Relaxed structures from a DFT study of Mn substituting for Al at the Σ9 (221)[1-10] symmetric tilt grain boundary in CsCl-type NiAl

They can include metastable forms and reference structures, such as a clean host or a free molecule. Learned potentials proposed many of the starting structures, and made any amorphous part.

A periodic cell (Al83MnNi84, net moment 4.4 μB), relaxed in r2SCAN with the first 21 atoms held:
168
Lattice="6.075 6.075 0 -6.075 6.075 0 0 0 27.7289" pbc="T T T"
Al -4.05 4.291 0.31
Al 0 4.291 0.31
Al 4.05 4.291 0.31
Ni 0 2.107 1.282
Ni -4.05 6.519 1.345
Ni 0 6.519 1.345
Ni 4.05 6.519 1.345
Ni -2.025 8.182 1.282
Ni 2.025 8.182 1.282
Ni -2.025 4.365 26.165
Ni 2.025 4.366 26.165
Ni 0 10.44 26.165
Ni -4.05 5.968 26.339
Ni 0 5.968 26.339
Ni 4.05 5.968 26.339
Al -2.025 2.268 27.45
Al 2.025 2.268 27.45
Al 0 8.343 27.45
Al 0 0.327 27.491
Al -2.025 6.402 27.491
Al 2.025 6.402 27.491
Al -2.025 5.587 2.285
Al 2.025 5.588 2.285
Al 0 11.662 2.285
Al -2.026 2.739 2.743
Al 2.024 2.739 2.742
Ni -4.053 4.205 2.74
Ni -0.002 4.206 2.739
Ni 4.047 4.206 2.739
Al -0.001 8.813 2.743
Ni -0.001 1.595 3.662
Ni -2.026 7.669 3.662
Ni 2.024 7.669 3.663
Al -4.051 6.265 4.008
Al -0.001 6.265 4.008
Al 4.049 6.265 4.008
Ni -2.027 4.816 4.535
Ni 2.023 4.817 4.535
Ni -0.001 10.89 4.535
Al -0.001 3.528 5.041
Al -2.026 9.603 5.041
Al 2.024 9.602 5.042
Ni -2.026 2.171 5.44
Ni 2.023 2.172 5.439
Ni -0.002 8.246 5.44
Al -0.001 0.811 5.956
Al -2.026 6.885 5.956
Al 2.024 6.885 5.957
Ni -4.051 5.549 6.415
Ni -0.002 5.55 6.413
Ni 4.05 5.55 6.413
Al -2.027 4.193 6.916
Al 2.023 4.196 6.915
Al -0.001 10.268 6.916
Ni -0.001 2.841 7.401
Ni -2.028 8.916 7.401
Ni 2.023 8.915 7.403
Al -4.052 7.581 7.841
Al -0.002 7.58 7.843
Al 4.048 7.58 7.843
Ni 0 0.149 8.363
Ni -2.028 6.224 8.363
Ni 2.023 6.225 8.367
Al -4.052 4.871 8.794
Al -0.003 4.874 8.789
Al 4.048 4.874 8.79
Ni -2.026 3.557 9.309
Ni 2.023 3.558 9.303
Ni -0.002 9.632 9.309
Al -0.003 2.142 9.78
Al -2.027 8.217 9.78
Al 2.022 8.218 9.784
Ni -4.053 6.859 10.157
Ni -0.003 6.861 10.16
Ni 4.048 6.861 10.16
Al -2.027 5.601 10.88
Al 2.023 5.601 10.886
Al -0.003 11.676 10.88
Ni -4.051 4.132 11.105
Ni 0 4.135 11.093
Ni 4.047 4.135 11.093
Al -2.027 2.825 11.649
Al 2.023 2.819 11.641
Al -0.003 8.9 11.649
Ni -0.005 1.734 12.302
Ni -2.025 7.809 12.302
Ni 2.022 7.81 12.31
Ni -4.052 6.205 12.471
Ni 0 6.206 12.476
Ni 4.046 6.206 12.476
Al 0.005 3.831 13.578
Al -2.026 5.772 13.62
Al 2.023 5.775 13.633
Al -2.035 9.906 13.578
Al 2.022 9.894 13.609
Al -0.003 11.847 13.62
Al -4.053 7.884 14.17
Al 0.009 7.887 14.18
Al 4.035 7.887 14.18
Ni -1.995 4.001 15.149
Ni 2.023 3.988 15.147
Ni -0.035 10.076 15.15
Ni -4.053 5.656 15.182
Ni 0.007 5.654 15.207
Ni 4.037 5.654 15.207
Al 0.005 0.494 16.145
Al -2.034 6.569 16.145
Al 2.023 6.618 16.15
Al 0.015 3.351 16.611
Ni -4.051 7.955 16.602
Ni -0.053 7.951 16.6
Ni 4.1 7.951 16.601
Al -2.044 9.426 16.611
Mn 2.023 9.405 16.61
Ni -1.986 4.509 17.532
Ni 2.023 4.517 17.525
Ni -0.042 10.585 17.532
Al -4.052 5.87 17.843
Al 0.002 5.906 17.879
Al 4.043 5.906 17.879
Ni 0.008 1.261 18.404
Ni -2.037 7.336 18.404
Ni 2.023 7.337 18.414
Al -2.03 2.565 18.893
Al 2.023 2.566 18.897
Al 0.001 8.639 18.893
Ni 0.005 3.917 19.312
Ni -2.032 9.992 19.312
Ni 2.023 9.993 19.306
Al -2.024 5.275 19.826
Al 2.023 5.282 19.828
Al -0.005 11.35 19.826
Ni -4.052 6.608 20.255
Ni -0.004 6.622 20.284
Ni 4.05 6.623 20.285
Al 0.001 1.897 20.778
Al -2.031 7.971 20.778
Al 2.022 7.974 20.785
Ni -2.024 3.246 21.266
Ni 2.023 3.254 21.26
Ni -0.006 9.321 21.266
Al -4.053 4.586 21.705
Al -0.002 4.588 21.71
Al 4.047 4.588 21.71
Ni -2.027 5.944 22.226
Ni 2.021 5.946 22.236
Ni -0.005 12.02 22.227
Al -4.052 7.293 22.647
Al -0.004 7.295 22.661
Al 4.048 7.295 22.661
Ni -0.001 2.536 23.168
Ni -2.029 8.611 23.168
Ni 2.022 8.611 23.171
Al -2.027 3.952 23.643
Al 2.023 3.95 23.644
Al -0.002 10.027 23.643
Ni -4.053 5.309 24.021
Ni -0.001 5.305 24.028
Ni 4.046 5.305 24.028
Al -0.002 0.494 24.746
Al -2.027 6.569 24.745
Al 2.023 6.571 24.748
Ni -4.052 8.036 24.958
Ni -0.003 8.039 24.963
Ni 4.047 8.039 24.964
Al 0 3.27 25.511
Al -2.026 9.345 25.511
Al 2.024 9.35 25.51

A periodic cell (Al83MnNi84, net moment 4.5 μB), relaxed in r2SCAN with the first 21 atoms held:
168
Lattice="6.075 6.075 0 -6.075 6.075 0 0 0 27.7289" pbc="T T T"
Al -4.05 4.291 0.31
Al 0 4.291 0.31
Al 4.05 4.291 0.31
Ni 0 2.107 1.282
Ni -4.05 6.519 1.345
Ni 0 6.519 1.345
Ni 4.05 6.519 1.345
Ni -2.025 8.182 1.282
Ni 2.025 8.182 1.282
Ni -2.025 4.365 26.165
Ni 2.025 4.366 26.165
Ni 0 10.44 26.165
Ni -4.05 5.968 26.339
Ni 0 5.968 26.339
Ni 4.05 5.968 26.339
Al -2.025 2.268 27.45
Al 2.025 2.268 27.45
Al 0 8.343 27.45
Al 0 0.327 27.491
Al -2.025 6.402 27.491
Al 2.025 6.402 27.491
Al -2.025 5.582 2.283
Al 2.025 5.582 2.283
Al 0 11.657 2.283
Al -2.026 2.734 2.744
Al 2.024 2.734 2.744
Ni -4.053 4.201 2.738
Ni -0.002 4.202 2.739
Ni 4.048 4.201 2.738
Al -0.001 8.809 2.744
Ni -0.001 1.586 3.66
Ni -2.026 7.661 3.66
Ni 2.023 7.661 3.66
Al -4.051 6.258 4.006
Al -0.001 6.258 4.008
Al 4.049 6.258 4.006
Ni -2.027 4.807 4.533
Ni 2.023 4.807 4.533
Ni -0.002 10.881 4.533
Al -0.001 3.518 5.038
Al -2.026 9.592 5.038
Al 2.024 9.592 5.038
Ni -2.026 2.161 5.439
Ni 2.023 2.161 5.439
Ni -0.002 8.237 5.44
Al -0.001 0.799 5.955
Al -2.026 6.874 5.954
Al 2.024 6.874 5.954
Ni -4.051 5.537 6.409
Ni -0.001 5.538 6.413
Ni 4.05 5.537 6.409
Al -2.027 4.182 6.912
Al 2.023 4.182 6.912
Al -0.002 10.256 6.916
Ni -0.002 2.828 7.399
Ni -2.029 8.902 7.397
Ni 2.024 8.902 7.397
Al -4.052 7.564 7.84
Al -0.002 7.568 7.841
Al 4.048 7.564 7.84
Ni -0.002 0.132 8.363
Ni -2.026 6.209 8.362
Ni 2.022 6.209 8.362
Al -4.052 4.859 8.787
Al -0.002 4.863 8.79
Al 4.047 4.859 8.787
Ni -2.026 3.54 9.298
Ni 2.022 3.54 9.298
Ni -0.002 9.618 9.313
Al -0.003 2.116 9.773
Al -2.026 8.204 9.773
Al 2.02 8.204 9.772
Ni -4.046 6.845 10.164
Ni 4.04 6.845 10.164
Ni -0.003 6.857 10.165
Al -2.026 5.577 10.879
Al 2.02 5.577 10.879
Al -0.003 11.658 10.882
Ni -4.048 4.119 11.09
Ni -0.002 4.097 11.079
Ni 4.044 4.119 11.091
Al -2.025 2.81 11.641
Al 2.02 2.81 11.641
Al -0.002 8.89 11.666
Ni -0.002 1.713 12.297
Ni -2.034 7.779 12.272
Ni 2.03 7.779 12.271
Ni -0.002 6.14 12.45
Ni -4.051 6.179 12.477
Ni 4.048 6.179 12.477
Al -0.002 3.808 13.577
Al -2.014 5.772 13.636
Al 2.01 5.772 13.636
Al -2.017 9.884 13.586
Al 2.012 9.884 13.586
Al -0.002 11.84 13.628
Al -4.04 7.869 14.167
Mn -0.004 7.894 14.155
Al 4.034 7.869 14.167
Ni -2.029 3.971 15.136
Ni 2.025 3.971 15.137
Ni -0.002 5.6 15.246
Ni -4.035 5.652 15.206
Ni 4.031 5.652 15.206
Ni -0.002 10.112 15.19
Al -2.01 6.621 16.133
Al 2.006 6.621 16.133
Al -0.002 0.498 16.15
Al -0.001 3.349 16.614
Ni -4.055 7.964 16.602
Ni 4.054 7.964 16.602
Al -2.028 9.436 16.601
Al 2.025 9.436 16.601
Ni -0.001 7.99 16.65
Ni -2.023 4.519 17.507
Ni 2.02 4.52 17.507
Ni -0.001 10.576 17.554
Al -4.048 5.909 17.866
Al -0.002 5.911 17.879
Al 4.044 5.909 17.866
Ni -0.002 1.282 18.398
Ni -2.03 7.356 18.405
Ni 2.026 7.356 18.405
Al -2.025 2.58 18.896
Al 2.022 2.58 18.896
Al -0.002 8.646 18.934
Ni -0.001 3.928 19.305
Ni -2.029 10.005 19.3
Ni 2.028 10.005 19.299
Al -2.027 5.287 19.817
Al 2.023 5.287 19.817
Al -0.002 11.366 19.83
Ni -4.049 6.629 20.27
Ni -0.001 6.619 20.285
Ni 4.046 6.629 20.27
Al -0.002 1.906 20.778
Al -2.027 7.982 20.782
Al 2.023 7.982 20.782
Ni -2.029 3.259 21.262
Ni 2.025 3.259 21.262
Ni -0.002 9.335 21.283
Al -4.051 4.597 21.705
Al -0.002 4.591 21.707
Al 4.047 4.597 21.705
Ni -2.027 5.95 22.226
Ni 2.02 5.95 22.226
Ni -0.003 12.028 22.23
Al -4.051 7.302 22.653
Al -0.002 7.299 22.66
Al 4.046 7.302 22.653
Ni -0.002 2.54 23.169
Ni -2.027 8.617 23.171
Ni 2.022 8.617 23.171
Al -2.027 3.956 23.643
Al 2.024 3.956 23.643
Al -0.002 10.035 23.649
Ni -4.05 5.315 24.023
Ni -0.002 5.309 24.025
Ni 4.045 5.316 24.023
Al -0.001 0.499 24.747
Al -2.025 6.573 24.747
Al 2.022 6.573 24.746
Ni -4.051 8.04 24.961
Ni -0.003 8.041 24.964
Ni 4.046 8.04 24.961
Al -0.001 3.274 25.509
Al -2.026 9.352 25.509
Al 2.025 9.351 25.509

A slab (Al83MnNi84, net moment 4.6 μB), relaxed in r2SCAN with the first 21 atoms held:
168
Lattice="6.075 6.075 0 -6.075 6.075 0 0 0 39.63" pbc="T T F"
Ni -2.024 4.349 16.581
Ni 2.026 4.349 16.581
Ni 0.001 10.424 16.581
Ni -4.049 5.957 16.733
Ni 0.001 5.957 16.733
Ni 4.051 5.957 16.733
Al -2.024 2.251 17.849
Al 2.026 2.251 17.849
Al 0.001 8.326 17.849
Al 0.001 0.313 17.891
Al -2.024 6.388 17.891
Al 2.026 6.388 17.891
Al -4.049 4.27 18.435
Al 0.001 4.27 18.435
Al 4.051 4.27 18.435
Ni 0.001 2.087 19.417
Ni -2.024 8.162 19.417
Ni 2.026 8.162 19.417
Ni -4.049 6.499 19.472
Ni 0.001 6.499 19.472
Ni 4.051 6.499 19.472
Al 0.022 0.608 6.522
Al -2.037 6.683 6.522
Al 2.03 6.702 6.493
Ni 0.002 8.018 7.02
Ni 4.058 8.018 7.018
Ni -4.045 8.065 6.987
Al 0.003 3.313 7.23
Al -2.019 9.388 7.229
Al 2.03 9.396 7.249
Ni 2.03 4.581 7.848
Ni -2 4.562 7.859
Ni -0.016 10.637 7.86
Mn -4.046 5.928 8.154
Al 0.009 5.937 8.217
Al 4.049 5.938 8.217
Ni -0.012 1.248 8.845
Ni -2.004 7.324 8.845
Ni 2.029 7.294 8.84
Al -2.026 2.572 9.291
Al 2.028 2.565 9.268
Al 0.008 8.647 9.292
Ni 0.001 3.937 9.695
Ni -2.019 10.012 9.696
Ni 2.029 9.995 9.718
Al -2.033 5.281 10.196
Al 2.027 5.271 10.209
Al 0.014 11.356 10.196
Ni -4.047 6.62 10.661
Ni 0.003 6.612 10.678
Ni 4.054 6.612 10.678
Al 0.001 1.907 11.182
Al -2.021 7.983 11.182
Al 2.027 7.973 11.183
Ni -2.028 3.26 11.65
Ni 2.027 3.254 11.635
Ni 0.008 9.335 11.65
Al -4.048 4.596 12.108
Al 0.001 4.588 12.102
Al 4.053 4.588 12.102
Ni -2.023 5.952 12.619
Ni 2.026 5.952 12.623
Ni 0 12.027 12.619
Al -4.048 7.305 13.042
Al 0.002 7.305 13.051
Al 4.051 7.305 13.05
Ni -0.001 2.54 13.568
Ni -2.022 8.614 13.568
Ni 2.026 8.616 13.571
Al -2.023 3.955 14.041
Al 2.026 3.95 14.033
Al 0.001 10.03 14.041
Ni -4.05 5.319 14.412
Ni 0.002 5.315 14.409
Ni 4.048 5.315 14.409
Al -0.001 0.492 15.145
Al -2.022 6.567 15.145
Al 2.026 6.565 15.148
Ni -4.05 8.031 15.357
Ni 0.001 8.034 15.36
Ni 4.049 8.034 15.36
Al 0.002 3.279 15.898
Al -2.025 9.353 15.898
Al 2.026 9.354 15.9
Al -2.024 5.57 20.412
Al 2.026 5.57 20.411
Al 0.001 11.645 20.412
Al -2.025 2.72 20.874
Al 2.025 2.72 20.874
Ni -4.05 4.188 20.867
Ni 0 4.189 20.867
Ni 4.049 4.188 20.867
Al 0.001 8.795 20.874
Ni 0 1.575 21.796
Ni -2.025 7.651 21.796
Ni 2.025 7.65 21.796
Al -4.049 6.247 22.136
Al 0.001 6.248 22.135
Al 4.051 6.247 22.135
Ni -2.024 4.797 22.662
Ni 2.025 4.798 22.661
Ni 0 10.872 22.662
Al 0.001 3.51 23.167
Al -2.024 9.585 23.167
Al 2.026 9.585 23.168
Ni -2.025 2.151 23.573
Ni 2.025 2.151 23.573
Ni 0 8.226 23.573
Al 0 0.789 24.09
Al -2.025 6.864 24.09
Al 2.025 6.864 24.09
Ni -4.05 5.53 24.538
Ni 0 5.53 24.537
Ni 4.05 5.53 24.538
Al -2.025 4.177 25.044
Al 2.025 4.177 25.044
Al 0 10.252 25.044
Ni 0 2.822 25.522
Ni -2.025 8.897 25.522
Ni 2.025 8.897 25.522
Al -4.05 7.558 25.976
Al 0 7.558 25.976
Al 4.05 7.558 25.977
Ni 0.001 0.125 26.499
Ni -2.025 6.2 26.498
Ni 2.026 6.2 26.498
Al -4.051 4.855 26.919
Al -0.001 4.855 26.918
Al 4.049 4.855 26.918
Ni -2.025 3.548 27.431
Ni 2.025 3.547 27.431
Ni 0 9.623 27.431
Al -0.001 2.121 27.889
Al -2.026 8.196 27.889
Al 2.024 8.196 27.889
Ni -4.05 6.827 28.304
Ni 0 6.827 28.304
Ni 4.05 6.827 28.304
Al -2.025 5.577 29.067
Al 2.025 5.577 29.067
Al 0 11.652 29.067
Ni -4.048 4.116 29.227
Ni 0.001 4.116 29.227
Ni 4.051 4.116 29.226
Al -2.024 2.797 29.746
Al 2.025 2.797 29.746
Al 0 8.871 29.746
Ni 0 1.708 30.371
Ni -2.025 7.783 30.371
Ni 2.026 7.783 30.371
Ni -4.048 6.184 30.622
Ni 0.001 6.185 30.622
Ni 4.051 6.185 30.622
Al 0.001 3.771 31.683
Al -2.024 9.846 31.682
Al 2.026 9.846 31.683
Al -2.023 5.976 31.942
Al 2.026 5.976 31.943
Al 0.002 12.051 31.943
Al -4.049 7.88 32.3
Al 0 7.88 32.301
Al 4.05 7.88 32.3
Ni -2.025 3.999 33.117
Ni 2.026 3.999 33.117
Ni -4.048 5.573 33.132
Ni 0.002 5.573 33.132
Ni 4.052 5.573 33.131
Ni 0 10.074 33.118

A slab (Al83MnNi84, net moment 4.3 μB), relaxed in r2SCAN with the first 21 atoms held:
168
Lattice="6.075 6.075 0 -6.075 6.075 0 0 0 39.63" pbc="T T F"
Ni -2.024 4.349 16.581
Ni 2.026 4.349 16.581
Ni 0.001 10.424 16.581
Ni -4.049 5.957 16.733
Ni 0.001 5.957 16.733
Ni 4.051 5.957 16.733
Al -2.024 2.251 17.849
Al 2.026 2.251 17.849
Al 0.001 8.326 17.849
Al 0.001 0.313 17.891
Al -2.024 6.388 17.891
Al 2.026 6.388 17.891
Al -4.049 4.27 18.435
Al 0.001 4.27 18.435
Al 4.051 4.27 18.435
Ni 0.001 2.087 19.417
Ni -2.024 8.162 19.417
Ni 2.026 8.162 19.417
Ni -4.049 6.499 19.472
Ni 0.001 6.499 19.472
Ni 4.051 6.499 19.472
Al 0.005 0.612 6.496
Al -2.02 6.687 6.496
Al 2.03 6.687 6.496
Ni -4.044 8.023 7.012
Ni 0.006 8.022 7.012
Ni 4.056 8.023 7.012
Al 0.005 3.306 7.236
Al -2.02 9.38 7.236
Al 2.03 9.38 7.236
Ni -2.02 4.579 7.859
Ni 2.03 4.579 7.859
Ni 0.005 10.654 7.859
Al -4.046 5.938 8.208
Al 0.004 5.938 8.208
Al 4.054 5.938 8.208
Ni 0.004 1.227 8.837
Ni -2.021 7.301 8.837
Ni 2.029 7.301 8.837
Al -2.022 2.576 9.283
Al 2.028 2.576 9.283
Al 0.003 8.65 9.283
Ni 0.004 3.942 9.694
Ni -2.021 10.016 9.694
Ni 2.029 10.017 9.694
Al -2.022 5.278 10.21
Al 2.028 5.278 10.21
Al 0.003 11.353 10.21
Ni -4.047 6.62 10.672
Ni 0.003 6.62 10.671
Ni 4.053 6.62 10.672
Al 0.002 1.908 11.177
Al -2.023 7.983 11.177
Al 2.028 7.983 11.177
Ni -2.023 3.259 11.645
Ni 2.027 3.259 11.645
Ni 0.002 9.334 11.644
Al -4.048 4.592 12.102
Al 0.002 4.592 12.102
Al 4.052 4.592 12.102
Ni -2.024 5.955 12.623
Ni 2.026 5.955 12.623
Ni 0.001 12.03 12.623
Al -4.049 7.307 13.047
Al 0.001 7.307 13.047
Al 4.051 7.307 13.047
Ni 0.001 2.541 13.568
Ni -2.024 8.615 13.568
Ni 2.026 8.615 13.568
Al -2.024 3.954 14.038
Al 2.026 3.954 14.038
Al 0.001 10.028 14.038
Ni -4.05 5.317 14.409
Ni 0 5.317 14.409
Ni 4.05 5.317 14.409
Al 0 0.492 15.147
Al -2.025 6.567 15.147
Al 2.026 6.567 15.147
Ni -4.05 8.033 15.359
Ni 0 8.033 15.359
Ni 4.05 8.034 15.359
Al 0.001 3.279 15.897
Al -2.024 9.354 15.897
Al 2.026 9.354 15.897
Al -2.024 5.569 20.411
Al 2.026 5.569 20.411
Al 0.001 11.646 20.413
Al -2.025 2.72 20.874
Al 2.026 2.72 20.874
Ni -4.051 4.188 20.867
Ni -0.001 4.187 20.868
Ni 4.05 4.188 20.867
Al 0 8.795 20.873
Ni 0 1.577 21.799
Ni -2.024 7.648 21.795
Ni 2.023 7.648 21.795
Al -4.05 6.248 22.136
Al 0.001 6.245 22.136
Al 4.051 6.247 22.135
Ni -2.025 4.797 22.662
Ni 2.026 4.797 22.661
Ni 0 10.871 22.663
Al 0 3.511 23.171
Al -2.024 9.583 23.167
Al 2.025 9.583 23.167
Ni -2.025 2.152 23.574
Ni 2.025 2.153 23.575
Ni 0 8.225 23.573
Al 0 0.79 24.093
Al -2.026 6.863 24.088
Al 2.026 6.863 24.088
Ni -4.051 5.528 24.535
Ni -0.001 5.533 24.542
Ni 4.051 5.528 24.535
Al -2.024 4.179 25.044
Al 2.023 4.179 25.044
Al 0 10.248 25.047
Ni 0 2.83 25.534
Ni -2.029 8.893 25.521
Ni 2.028 8.893 25.52
Al -4.052 7.554 25.976
Al -0.001 7.56 25.977
Al 4.05 7.554 25.976
Ni 0 0.114 26.504
Ni -2.024 6.208 26.499
Ni 2.023 6.208 26.499
Al -4.048 4.851 26.913
Al -0.001 4.87 26.932
Al 4.046 4.852 26.912
Ni -2.017 3.539 27.424
Ni 2.017 3.539 27.424
Ni -0.001 9.613 27.438
Al -0.001 2.11 27.886
Al -2.011 8.204 27.903
Al 2.009 8.204 27.903
Ni -4.044 6.828 28.304
Ni 4.043 6.827 28.304
Ni -0.001 6.863 28.322
Al -2.008 5.57 29.048
Al 2.008 5.57 29.048
Al 0 11.625 29.048
Ni -3.999 4.121 29.211
Ni 0.001 4.096 29.228
Ni 4.001 4.122 29.21
Al -2.013 2.788 29.745
Al 2.013 2.788 29.745
Mn 0.001 8.966 29.883
Ni 0 1.673 30.358
Ni -2.058 7.732 30.353
Ni 2.058 7.732 30.355
Ni -4.061 6.142 30.617
Ni 4.063 6.142 30.618
Ni 0.001 6.156 30.618
Al 0.001 3.725 31.685
Al -2.038 9.802 31.671
Al 2.039 9.803 31.671
Al -2.025 5.925 31.927
Al 2.028 5.924 31.927
Al 0.001 12.02 31.935
Al -4.043 7.84 32.29
Al 0 7.827 32.29
Al 4.043 7.841 32.29
Ni -2.023 3.957 33.114
Ni 2.023 3.956 33.115
Ni -4.047 5.531 33.123
Ni 0.001 5.532 33.126
Ni 4.05 5.531 33.123
Ni 0 10.023 33.062

A slab (Al83MnNi84, net moment 5 μB), relaxed in r2SCAN with the first 21 atoms held:
168
Lattice="6.075 6.075 0 -6.075 6.075 0 0 0 39.63" pbc="T T F"
Ni -2.024 4.349 16.581
Ni 2.026 4.349 16.581
Ni 0.001 10.424 16.581
Ni -4.049 5.957 16.733
Ni 0.001 5.957 16.733
Ni 4.051 5.957 16.733
Al -2.024 2.251 17.849
Al 2.026 2.251 17.849
Al 0.001 8.326 17.849
Al 0.001 0.313 17.891
Al -2.024 6.388 17.891
Al 2.026 6.388 17.891
Al -4.049 4.27 18.435
Al 0.001 4.27 18.435
Al 4.051 4.27 18.435
Ni 0.001 2.087 19.417
Ni -2.024 8.162 19.417
Ni 2.026 8.162 19.417
Ni -4.049 6.499 19.472
Ni 0.001 6.499 19.472
Ni 4.051 6.499 19.472
Mn 2.03 6.647 6.365
Al 0.004 0.619 6.5
Al -2.019 6.694 6.5
Ni -4.044 8.023 7.018
Ni -0.017 8.053 7.038
Ni 4.079 8.053 7.039
Al 0.018 3.313 7.235
Al -2.033 9.388 7.235
Al 2.03 9.377 7.22
Ni -2.018 4.576 7.857
Ni 2.03 4.556 7.893
Ni 0.004 10.652 7.857
Al -4.046 5.935 8.209
Al 0.008 5.939 8.197
Al 4.05 5.939 8.197
Ni 0.006 1.227 8.844
Ni -2.022 7.302 8.844
Ni 2.029 7.303 8.776
Al -2.019 2.58 9.296
Al 2.028 2.566 9.294
Al 0 8.655 9.296
Ni 0.005 3.941 9.701
Ni -2.022 10.016 9.701
Ni 2.029 10.004 9.688
Al -2.025 5.276 10.209
Al 2.028 5.286 10.211
Al 0.006 11.351 10.209
Ni -4.047 6.612 10.679
Ni 0.002 6.617 10.658
Ni 4.054 6.617 10.659
Al 0.004 1.906 11.182
Al -2.023 7.981 11.182
Al 2.028 7.975 11.16
Ni -2.023 3.256 11.647
Ni 2.027 3.264 11.648
Ni 0.003 9.332 11.647
Al -4.048 4.586 12.102
Al 0 4.594 12.103
Al 4.054 4.594 12.103
Ni -2.029 5.953 12.626
Ni 2.026 5.955 12.618
Ni 0.006 12.027 12.626
Al -4.049 7.308 13.05
Al 0.001 7.303 13.043
Al 4.052 7.304 13.043
Ni 0 2.541 13.568
Ni -2.023 8.616 13.568
Ni 2.026 8.612 13.562
Al -2.024 3.952 14.038
Al 2.026 3.955 14.039
Al 0.002 10.027 14.039
Ni -4.05 5.313 14.412
Ni -0.002 5.317 14.41
Ni 4.052 5.317 14.41
Al 0.002 0.492 15.147
Al -2.026 6.567 15.147
Al 2.026 6.566 15.144
Ni -4.05 8.035 15.359
Ni 0 8.031 15.358
Ni 4.049 8.031 15.358
Al 0.001 3.278 15.898
Al -2.024 9.353 15.898
Al 2.026 9.351 15.897
Al -2.024 5.571 20.412
Al 2.026 5.57 20.412
Al 0.001 11.645 20.412
Al -2.024 2.72 20.874
Al 2.025 2.72 20.875
Ni -4.05 4.188 20.868
Ni -0.001 4.189 20.868
Ni 4.05 4.188 20.868
Al 0 8.794 20.874
Ni 0 1.576 21.797
Ni -2.025 7.651 21.797
Ni 2.025 7.65 21.797
Al -4.049 6.247 22.136
Al 0.001 6.247 22.137
Al 4.051 6.247 22.137
Ni -2.025 4.797 22.662
Ni 2.026 4.797 22.662
Ni 0.001 10.872 22.662
Al 0.001 3.509 23.168
Al -2.024 9.584 23.169
Al 2.026 9.584 23.168
Ni -2.025 2.151 23.574
Ni 2.025 2.151 23.575
Ni 0 8.226 23.574
Al 0 0.789 24.091
Al -2.025 6.864 24.091
Al 2.025 6.864 24.091
Ni -4.05 5.529 24.539
Ni 0 5.529 24.539
Ni 4.05 5.529 24.54
Al -2.025 4.176 25.045
Al 2.025 4.176 25.045
Al 0 10.251 25.045
Ni 0 2.822 25.523
Ni -2.025 8.897 25.524
Ni 2.025 8.897 25.523
Al -4.05 7.557 25.978
Al 0 7.558 25.978
Al 4.05 7.558 25.978
Ni 0.001 0.124 26.5
Ni -2.024 6.199 26.5
Ni 2.026 6.199 26.5
Al -4.05 4.854 26.92
Al 0 4.854 26.92
Al 4.05 4.854 26.92
Ni -2.025 3.547 27.433
Ni 2.025 3.547 27.433
Ni 0 9.622 27.433
Al -0.001 2.12 27.891
Al -2.026 8.195 27.891
Al 2.025 8.195 27.891
Ni -4.05 6.826 28.306
Ni 0 6.826 28.306
Ni 4.05 6.826 28.306
Al -2.025 5.576 29.07
Al 2.025 5.576 29.07
Al 0 11.651 29.07
Ni -4.048 4.115 29.229
Ni 0.002 4.115 29.229
Ni 4.052 4.115 29.229
Al -2.024 2.795 29.748
Al 2.026 2.795 29.748
Al 0.001 8.871 29.748
Ni 0.001 1.707 30.374
Ni -2.024 7.782 30.374
Ni 2.026 7.782 30.374
Ni -4.048 6.183 30.625
Ni 0.002 6.184 30.625
Ni 4.052 6.184 30.625
Al 0.002 3.771 31.686
Al -2.023 9.846 31.685
Al 2.026 9.846 31.685
Al -2.023 5.975 31.946
Al 2.027 5.975 31.946
Al 0.002 12.05 31.946
Al -4.049 7.88 32.303
Al 0.001 7.88 32.303
Al 4.051 7.88 32.303
Ni -2.024 3.999 33.122
Ni 2.026 3.998 33.122
Ni -4.047 5.573 33.136
Ni 0.002 5.573 33.136
Ni 4.052 5.573 33.135
Ni 0.001 10.073 33.122
